- acetic acid adsorbed on amorphous SiO2 with 2.1 OSiMe3 and 2.1 OH per nm², coverage 0.69 per nm², reacted: C3H7O2 (with CH3 from the surface, on Si): RPBE-D3//r2SCAN+rVV10 (remark: not checked against measurements; one small patch, and a learned potential made the glass; the surface is metastable, as it has a lower form; other products may be lower) ΔE_ads, reactive, from the gas phase (exothermic < 0) -0.87 eV
- SiMe2Cl2 adsorbed on bare Si(100), with buckled dimers (p(2×2)), coverage 0.85 per nm², reacted: split into SiC2H6Cl (on Si) and Cl (on Si), 1 Si-Cl bond opened: r2SCAN+rVV10 (remark: this method missed its lab check; other products may be lower) ΔE_ads, reactive, from the gas phase (exothermic < 0) -2.42 eV